Simulation summary

Compound & Space group & System & Functional & Remark & Result \\
\hline
hexagonal La2O3 & P-3m1 & - & r2SCAN+rVV10 & - & net magnetic moment μ 0.00 μB/atom \\
MgBe$_2$Se$_3$ & Cmc2$_1$, #36 & - & HSE06 & - & net magnetic moment μ 0.00 μB/atom \\
defect chalcopyrite CdGa$_2$Se$_4$ & I$\bar{4}$, #82 & neutral V$_{Se}$ & r2SCAN+rVV10 & - & total magnetic moment change ΔM upon vacancy formation 0.00 μ_B \\
SrGdBi & I4/mmm & - & PBEsol & - & volume 33.5 A^3/atom \\
Ca8YIn15O32 & R-3m & - & r2SCANh & - & volume 14.2 A^3/atom \\
(010)-oriented InSbSe$_3$ surface & Cmc2$_1$, #36 & - & band alignment in G0W0 (on r2SCAN's bands) & - & ionization energy (G0W0) 5.90 eV; one-shot GW electron affinity at the most stable facet 5.31 eV \\
Mg$_2$Mn(PO$_4$)$_2$ & P2$_1$/c, #14 & - & r2SCAN+U & - & G 39 GPa; Young's modulus 99 GPa \\
(001)-oriented CaPdCu surface & Imma, #74 & - & the study of adsorption in HSE06 (starting from r2SCAN's structures) & - & H adsorption energy (HSE06) -0.721 eV; ΔE$_{ads}$(CO) at the HSE06 level -1.45 eV; HSE06 adsorption energy of H relative to that of CO 0.73 eV \\
Fe$_5$AlSi$_4$ & P4/mmm, #123 & Li$_{i}$ & r²SCAN & - & insertion voltage for a single Li atom -5.56 V; volume change on inserting one Li atom 14.6 Å^3; change in total magnetization of the cell upon insertion of one Li atom 0.00 μ_B \\
Y$_4$Pt$_3$Si & P2$_1$/m, #11 & neutral V$_{Y}$ & r²SCAN & - & total magnetic moment change ΔM upon vacancy formation 0.00 μ_B \\
HfZr$_2$N$_2$ & P$\bar{3}$m1, #164 & - & r2SCAN+rVV10 & - & volume 14.2 A^3/atom \\
(112)-oriented ReSi surface & P4/nmm, #129 & - & r²SCAN & - & γ$_{surf}$ 2.20 J/m² \\
ZnIn$_2$GeN$_4$ & I$\bar{4}$2m, #121 & - & r²SCAN & no self-trapped carrier was found & stabilization energy due to electron self-trapping 0.00 eV; energy gain from electron self-localization on a metal or metalloid atom 0.00 eV \\
ScFePd$_6$ & Fm$\bar{3}$m, #225 & - & r²SCAN & - & site magnetic moment (max.) 3.63 μ_B; net magnetization 0.41 T; magnitude of the spin polarisation of the Fermi-level density of states 21 %; magnetic energy difference ΔE = E$_{other}$ − E$_{FM}$ (lowest-energy other order) 13 meV per magnetic atom \\
AgCdInS$_3$ & Cm, #8 & - & an optimally tuned hybrid with spin-orbit coupling & - & theoretical band gap E$_g$ 1.60 eV \\
Hf$_{20}$Ag$_3$BeSn$_{12}$ & P$\bar{3}$1m, #162 & - & r²SCAN & - & net magnetic moment μ 0.00 μB/atom \\
RaCd$_{15}$O$_{16}$ & Im$\bar{3}$m, #229 & - & HSE06 & - & ΔH$_f$ -1.07 eV per atom \\
KV$_3$O$_8$ & P2$_1$/m, #11 & - & r²SCAN & - & volume 13.3 A^3/atom \\
Hf$_6$C$_5$N & C2/m, #12 & - & r²SCAN & - & bulk modulus 253 GPa \\
BiAs & R3m, #160 & - & r2SCAN+rVV10 & - & volume 27.9 A^3/atom \\
SrHfP$_2$ & R$\bar{3}$m, #166 & - & RPA on RPBE's orbitals, for r2SCAN's lowest face & - & surface energy in the random phase approximation 0.73 J/m² \\
(101)-oriented LuBi$_{17}$In$_6$O$_{36}$ surface & P1, #1 & - & r²SCAN & - & γ$_{surf}$ 0.42 J/m² \\
(001)-oriented Pt$_5$ZnAs surface & P4/mmm, #123 & - & r2SCAN+rVV10 & - & γ$_{surf}$ 1.50 J/m² \\
Sc8As3Se5 & I4/mmm & - & r²SCAN & - & volume 20.4 A^3/atom \\